First-principles data

## EuB2O3F2 (P-3)
r²SCAN results
remark: the magnetic order is undecided
total magnetic moment per atom: 0.88 μB/atom